Computed values

[r2SCAN] TmCo3B2 in No. 191: formation energy from the elements = -0.5 eV atom⁻¹
[r2SCAN] Sr2Mg3AgSn4 in No. 115: formation energy from the elements = -0.4 eV atom⁻¹
[r2SCAN+U] CuCoPdO4 in No. 74: formation energy from the elements = -0.9 eV atom⁻¹
[r2SCAN+U] Fe7W(PO4)12 in No. 1: formation energy from the elements = -2.0 eV atom⁻¹
[r2SCAN] Rb3ZnF7 in No. 127: formation energy from the elements = -2.4 eV atom⁻¹
[r2SCAN] Sr5Ca in No. 59: formation energy from the elements = 0.0 eV atom⁻¹
[r2SCAN] ordered Li2Sn0.5Si0.5O3 in No. 5: formation energy from the elements = -2.3 eV atom⁻¹
[r2SCAN] Sc3Hf3FeAs2 in P-62m: formation energy from the elements = -0.7 eV atom⁻¹
[r2SCAN+rVV10] KY2CuBr8 in P-1: formation energy from the elements = -1.7 eV atom⁻¹
[r2SCAN+rVV10] C12H12FN5O3 in No. 2: formation energy from the elements = -0.3 eV atom⁻¹
[r2SCAN+U] Cu5O2(SeO3)2Cl2 in No. 14: formation energy from the elements = -0.9 eV atom⁻¹
[r2SCAN] Hf2Co3Cu4 in No. 69: formation energy from the elements = -0.2 eV atom⁻¹
[r2SCAN] Au2AgSn in Pmmn: formation energy from the elements = 0.0 eV atom⁻¹
[r2SCAN] Na2LiCe3S6 in No. 12: formation energy from the elements = -2.1 eV atom⁻¹
[r2SCAN] Y6GaSe3S2 in No. 12: formation energy from the elements = -1.9 eV atom⁻¹
[r2SCAN] Al5O6(BO3) in No. 36: formation energy from the elements = -3.2 eV atom⁻¹
[r2SCAN] LiBaGaO3 in No. 63: formation energy from the elements = -2.4 eV atom⁻¹
[r2SCAN] NaRaY(BO3)2 in R-3: formation energy from the elements = -3.0 eV atom⁻¹
[r2SCAN+U+rVV10] Rb4Cu3PuCl12 in No. 69: formation energy from the elements = -1.7 eV atom⁻¹
[r2SCAN] ScNbH4 in No. 123: formation energy from the elements = -0.5 eV atom⁻¹
[r2SCAN] Ti4Ru3Zn in No. 47: formation energy from the elements = -0.7 eV atom⁻¹
[r2SCAN] RbRhTeO6 in No. 149: formation energy from the elements = -1.1 eV atom⁻¹
[r2SCAN+rVV10] C11H20Cl3GaN2 in No. 2: formation energy from the elements = -0.3 eV atom⁻¹
[r2SCAN] EuOs4B4 in P42/n: formation energy from the elements = -0.4 eV atom⁻¹